MgZn2HgSTe3 in Pm, monoclinic / LDA (remark: doubtful: it includes the strain energy of another functional's geometry) / ΔE_mix vs. Pm MgZn3STe3 and Pm MgHg3STe3: -3.533 meV/atom